Simulation summary

Formula  Theory  Entropy of the singlet transition state for step 2 of 2 relative to the separated reactants at 298 K and 1 bar [J/(mol K)]  Vibrational zero-point term in H(TS) − H(separated reactants) for elementary step 2 of 2 along the singlet route [kJ/mol]
O-atom transfer Ir(CH$_{2}$CHCH$_{2}$)(CO)$_{2}$(g) + N$_{2}$O(g) → IrO(CH$_{2}$CHCH$_{2}$)(CO)$_{2}$(g) + N$_{2}$(g)  ωB97X-D3(BJ)  -123.1  -8.1